Simulation summary

[PBEsol on r2SCAN geometries] TiSi (space group #62), Mo diffusion via vacancies, Ti-site substitution plus Ti vacancy, b < c < a cell convention (remark: the same calculation in r2SCAN missed its lab check): Q at fixed vacancy concentration = 3.67 eV
[RPBE//rev-vdW-DF2] COOH on Rh(211) in the presence of preadsorbed EtCp (1.7 ligands/nm²), lateral cell area: 1.78 nm² (remark: the same calculation in rev-vdW-DF2 missed its lab check on clean surfaces; the clean surface's cell may differ in width): change in adsorbate binding energy from the clean surface (positive = weakened, negative = strengthened) = -0.15 eV
[r2SCAN ΔSCF on r2SCAN+rVV10 geometries] adsorbate-free (111) surface of CoSi₂ with Si/Co/Si as its top three atomic layers, O atom (in O3Ru; bonded to Ru, and to Si of the surface; O-Ru 2.10 Å, O-surface Si 1.58 Å) of reacted RuO4 (split into O3Ru (on Co and Si) and O (on Co and Si)), adsorbed at an areal density of 0.91/nm² (remark: its lab check passed, but had no case like this; other products may be lower): O 1s core-level binding energy (CLBE, Fermi-level reference, aligned to one measured peak) = 528.89 eV
[r2SCAN ΔSCF] a-InGaZnO (In:Ga:Zn = 3:1:2), O atom (of a hydroxyl; neighbours Ga at 1.83 Å (which has 4 O), In at 2.19 Å (6 O); H at 0.973 Å; 0.97 Å from the defect) at interstitial H (charge -1; as a hydroxyl; nearest metals Ga at 2.3 Å, In at 2.6 Å, In at 2.8 Å, In at 2.8 Å and Ga at 3.0 Å) (remark: a learned potential made the glass; it may ionize in a larger cell; metals trap two of the electrons, and in HSE06 such forms are almost never as stable as charge +1; without the cell's charged background, about 0.2 eV higher per unit of positive charge): ΔBE(O 1s) relative to the O mean in the defect-free film = 1.52 eV
[r2SCAN+rVV10] polar orthorhombic Hf₀.₅Zr₀.₅O₂ (space group 29) with cation-site Zn at 3.12% and compensating O vacancies on 1.56% of the O sublattice, (001) film, -2% biaxial strain, Zr₁₆Hf₁₅ZnO₆₃ SQS cell, homogeneous polarization switching with polar and spacer layers interchanged: mean anion shift relative to the cation sublattice = 0.579 Å, effective charge of an anion over its travel = -2.04 e
[r²SCAN] InGaZnO₄ (space group R3m) doped with 1.4×10²¹ cm⁻³ Ta on 11.1% of the Ga sites, crystal with separate Ga and Zn layers, neutral dopants in a periodic supercell, undoped r2SCAN lattice parameters, Cs site symmetry, without SOC (remark: not checked against measurements; another form is close in energy, and other methods may prefer it): Fermi level relative to the conduction band minimum of the undoped host at the same electron concentration with a jellium background = 1.888 eV
[RPBE on rescaled r2SCAN geometries] single O atom inserted into amorphous W₅₀Si₂₀N₃₀, single structural model, most stable position, neighboring tungsten atoms at 2.04, 2.05, 2.07 and 2.18 Å, no zero-point correction (remark: not checked against measurements; a learned potential made the glass): energy of solution per solute atom at the most favorable site with respect to gas-phase triplet O₂ = -2.90 eV
[harmonic transition-state theory on r2SCAN+rVV10//rev-vdW-DF2] the reaction Si2Cl6* → 2 SiCl3* on Si-terminated TaSi2(10-12) precovered with 11.8 Si per nm², 1.53 nm² cell (remark: the same calculation in rev-vdW-DF2 missed its lab check on clean surfaces' barriers; may be too fast, as any rise to the separated fragments isn't counted): base-10 logarithm of the forward reaction rate constant in s⁻¹ at 200 °C = -5.3, base-10 logarithm of the forward reaction rate constant in s⁻¹ at 300 °C = -2.2, base-10 logarithm of the forward reaction rate constant in s⁻¹ at 400 °C = 0.0, reactive sticking coefficient at 300 °C (log10) = -13.8
[TASK on r2SCAN geometries] Si₃Ge (P-4m2) with a substitutional In concentration of 1.9×10²⁰/cm³ (0.521% of Si lattice sites), ordered alloy host, neutral dopants in a periodic supercell, site with 2 Si and 2 Ge neighbors, lattice fixed at undoped r2SCAN values, C2v site, without spin-orbit coupling (remark: not checked against measurements; another form is close in energy, and other methods may prefer it): free-hole density normalized to the dopant density (p/N_dop) = 1
[transition-state theory with Eckart tunneling on r2SCAN-D4//ωB97X-D3(BJ)] gas-phase proton-transfer reaction Rh(CH₂CHCH₂)(CO)₂ + PH₃ → Rh(PH₂)(CO)₂ + CH₃CHCH₂ (remark: the same calculation in ωB97M-V missed its lab check on rates): log10 k_HPL at 100 °C (k in cm³/molecule/s) = -24.0, log10 k_HPL at 200 °C (k in cm³/molecule/s) = -21.8, log10 k_HPL at 300 °C (k in cm³/molecule/s) = -20.3, log10 k_HPL at 400 °C (k in cm³/molecule/s) = -19.3
[LAK on r2SCAN geometries] amorphous In-Zn-O with In:Zn = 5:1, O atom (bonded to 3 In; 3.40 Å from the defect) at an O vacancy with one H 3.7 Å away (charge -1; as H on metal; the missing O was bonded to 3 In; the metals nearest to the vacant site are In at 1.9 Å, In at 2.0 Å, In at 2.4 Å, In at 2.7 Å and Zn at 4.0 Å) (remark: such values missed their lab check; a learned potential made the glass; the structure isn't a minimum in HSE06; it may ionize in a larger cell; metals trap two of the electrons, and in HSE06 such forms are almost never as stable as charge +1): ¹⁷O quadrupole coupling constant (C_Q) = 5.67 MHz
[r2SCAN on HSE06 geometries] AlN, Mo-for-Al substitution (MoAl), charge +1, spin 1, about C3v symmetry, nucleus: Al with 4 N at 1.87 to 1.91 Å, 3.18 Å from the atom with the most spin, mean of 6 alike: ²⁷Al quadrupolar coupling constant = 3.51 MHz, spin density integrated over the atom's Voronoi cell = 0.010 electrons